First-principles data

| Crystal | Symmetry | Case | expt. | Functional | VBM depth below vacuum [eV] |
|---|---|---|---|---|---|
| zinc-blende AlAs | F-43m | (110) surface | AlAs (F-43m): ionisation energy 6 eV | r2SCAN | 5.61 |